AlPdNiIn (space group F-43m)
functional: r2SCAN
remark: doubtful: two programs disagree under PBEsol
bulk resistivity at room temperature: 10.8 uOhm cm

CaAgZn2 (space group R3m)
functional: PBEsol
direction-averaged ρλ: 10.51 10⁻¹⁶ Ω m²
product of resistivity and electron mean free path in the ab plane: 9.083 10⁻¹⁶ Ω m²
ρ0λ along c: 15.33 10⁻¹⁶ Ω m²
polycrystalline Poisson's ratio ν (Hill average): 0.283
polycrystalline P-wave velocity: 3.677 km/s
transverse acoustic velocity vT in polycrystalline form: 2.023 km/s

cubic NbPtAl (space group F-43m)
functional: LDA
remark: doubtful: the gap is so narrow that the bands may be crossed or inverted
computed band gap Eg: 0.11 eV

monoclinic Si6GeCSn4 (space group C2)
functional: PET-MAD-S 1.6 (machine-learned potential)
remark: without LO-TO splitting
highest Γ-point phonon frequency: 593 cm^-1